Cu_Co at the Σ9 (221)[1-10] STGB in fluorite-structured CoSi2, energetically preferred site, 1.27 nm² of boundary area per solute atom by r²SCAN → shortest Cu-Si distance from the solute 2.22 angstrom, shortest Cu-Co distance from the solute 2.72 angstrom, net atomic charge of the Cu solute (Bader) -0.82 e, Voronoi cell volume of the Cu solute 11.9 Å3